We ran MS-B86bl on CaHgPH in #166 and found that its calculated energy band gap is 0.76 eV.